First-principles data

AlN, H–Y complex (H_i–Y_Al), charge +1, Cs symmetry, local vibrational mode: the highest of 4, mainly a stretch of N-H by r2SCAN -> 1D anharmonic fundamental frequency along this mode 3184 1/cm, ν_anh(0→2) 6197 1/cm, anharmonic fundamental ν01 after H → D isotopic substitution 2357 1/cm, hydrogen-to-deuterium ratio of anharmonic vibrational wavenumbers 1.351, (ν_anh − ν_harm)/ν_harm -4.9 %